Calculated properties

| formula | case | theory | remark | result |
|---|---|---|---|---|
| bare W(110) | band of the W-O stretch of O bonded to Mo and W (mixed with the Mo-O stretch of O bonded to Mo and W; one mode per cell) at the reacting site after the step MoO2Cl2 → MoO2Cl* + Cl*, 1.1 nm² cell | r2SCAN+rVV10 | such values missed their lab check in r2SCAN+rVV10; the product may have lower forms | vibrational frequency in the harmonic approximation 477 cm^-1 |
| amorphous 3:1:2 indium-gallium-zinc oxide | In atom (bonded to 5 O; 3.41 Å from the defect) at an O vacancy with one H 2.8 Å away (charge -1; as H on metal; the missing O was bonded to 1 In, 1 Ga and 2 Zn; the metals nearest to the vacant site are Ga at 1.5 Å, In at 1.8 Å, Zn at 2.7 Å, Zn at 2.9 Å and Zn at 3.0 Å) | HSE06 on r2SCAN geometries | such values missed their lab check, which had only other elements; a learned potential made the glass; it may ionize in a larger cell; metals trap two of the electrons, and in HSE06 such forms are almost never as stable as charge +1; the sign means little, as η is near 1 | ¹¹⁵In NMR quadrupolar coupling parameter C_Q -155 MHz |